barium strontium zinc arsenide (BaSrZnAs₂) [Cmc2₁, no. 36], point defect Vac_As⁰ (8-fold site), 30-atom cell, from the pure elements | PET-OMat-S (machine-learned potential) | formation energy: 2.62 eV